DFT results

[r²SCAN] Li2HgPb (P63/mmc), lattice parameters set to Li2MgPb values (remark: doubtful): average DOS within approximately ±0.2 eV of the Fermi level = 0.075 states/eV per atom
[GGA-PBE] WMoN2 (P-3m1): average DOS within approximately ±0.2 eV of the Fermi level = 0.435 states/eV per atom, average Fermi velocity = 7.384 10⁵ m/s
[AM05] ordered Hf0.5Zr0.5C (R-3m): average DOS within approximately ±0.2 eV of the Fermi level = 0.151 states/eV per atom, average Fermi velocity = 5.799 10⁵ m/s
[GGA-PBEsol] SnPbSi6 (R3m), on the lattice of SnGeSi6: average DOS within approximately ±0.2 eV of the Fermi level = 0.080 states/eV per atom